With rev-vdW-DF2, we obtain for MoH2Cp2 adsorbed on Mo(321) (remark: this method missed its lab check on binding energies) a harmonic Gibbs free energy of adsorption at 10 Pa and 200 °C of -3.38 eV, a harmonic Gibbs free energy of adsorption at 10 Pa and 300 °C of -3.10 eV and a harmonic Gibbs free energy of adsorption at 10 Pa and 400 °C of -2.84 eV.